| formula | system | functional | remark | average defect-induced change in the initial-state O 1s binding energy of the same atoms [eV] |
|---|---|---|---|---|
| amorphous InGaZnO4 quenched at 270 K/ps | 13 O atoms (those within 4 Å of the defect) at interstitial H (charge -1; as H on metal; nearest metals In at 1.8 Å, In at 2.8 Å, Zn at 3.1 Å, Ga at 3.1 Å and Zn at 3.3 Å) | DFT-r2SCAN | not checked against measurements; a learned potential made the glass; usually not the lowest form at this charge; without the cell's charged background, about 0.2 eV higher per unit of positive charge | -0.12 |